Simulation summary

a-Ga₂O₃, H atom (neighbours Ga at 1.55 Å (which has 3 O), Ga at 1.93 Å (4 O); nearest O at 2.42 and 2.47 Å) at an O vacancy with one H 2.9 Å away (charge -1; as H on metal; the missing O was bonded to 3 Ga; the metals nearest to the vacant site are Ga at 1.3 Å, Ga at 1.6 Å, Ga at 2.6 Å, Ga at 3.5 Å and Ga at 3.5 Å) by HSE06 on r2SCAN geometries (remark: such values missed their lab check, which had only other elements; a learned potential made the glass; metals trap two of the electrons) => ²H quadrupole coupling constant C_Q 0.103 MHz, electric field gradient asymmetry parameter 0.03
amorphous In-Ga-O with In:Ga = 2:1, H atom (neighbours Ga at 1.56 Å (which has 3 O), In at 2.22 Å (4 O); nearest O at 2.43 and 2.44 Å) at an O vacancy with one H 2.8 Å away (charge -1; as H on metal; the missing O was bonded to 2 In and 2 Ga; the metals nearest to the vacant site are In at 1.8 Å, Ga at 1.9 Å, In at 2.2 Å, Ga at 2.5 Å and Ga at 3.6 Å) by HSE06 on r2SCAN geometries (remark: such values missed their lab check, which had only other elements; a learned potential made the glass; metals trap two of the electrons, and in HSE06 such forms are almost never as stable as charge +1; includes a lasting rearrangement of the glass) => ²H quadrupole coupling constant C_Q 0.087 MHz, electric field gradient asymmetry parameter 0.12
a-InGaZnO (In:Ga:Zn = 2:1:2), H atom (neighbours Zn at 1.58 Å (which has 4 O); nearest O at 2.61 and 2.72 Å; H at 1.68 Å) at two interstitial H from a split H2 (charge 0; as one H on metal and a hydroxyl; the metals nearest to either H are Zn at 1.6 Å, In at 2.7 Å, In at 2.8 Å, Zn at 2.8 Å and In at 3.1 Å) by DFT (r2SCAN) (remark: such values missed their lab check, which had only other elements; a learned potential made the glass) => ²H quadrupole coupling constant C_Q 0.068 MHz, electric field gradient asymmetry parameter 0.03
a-InGaZnO (In:Ga:Zn = 1:2:1), H atom (neighbours Ga at 1.65 Å (which has 4 O), Zn at 1.79 Å (4 O); nearest O at 2.35 and 2.36 Å) at an O vacancy with one H 3.3 Å away (charge -1; as H on metal; the missing O was bonded to 2 Ga and 1 Zn; the metals nearest to the vacant site are In at 1.5 Å, Ga at 1.8 Å, Zn at 2.1 Å, In at 3.2 Å and Ga at 3.3 Å) by DFT (r2SCAN) (remark: such values missed their lab check, which had only other elements; a learned potential made the glass; metals trap two of the electrons, and in HSE06 such forms are almost never as stable as charge +1) => ²H quadrupole coupling constant C_Q 0.066 MHz, electric field gradient asymmetry parameter 0.18
low-density a-InGaZnO₄ model with ρ = 5.24 g·cm⁻³, H atom (of a hydroxyl; nearest O at 0.968 and 2.22 Å; its O has Ga at 1.94 Å (which has 5 O), In at 2.31 Å (6 O)) at interstitial H (charge +1; as a hydroxyl; nearest metals Ga at 2.4 Å, Ga at 2.6 Å, In at 2.8 Å, In at 3.1 Å and Zn at 3.3 Å) by DFT (r2SCAN) (remark: such values missed their lab check, which had only other elements; a learned potential made the glass; includes a lasting rearrangement of the glass) => ²H quadrupole coupling constant C_Q 0.295 MHz, electric field gradient asymmetry parameter 0.06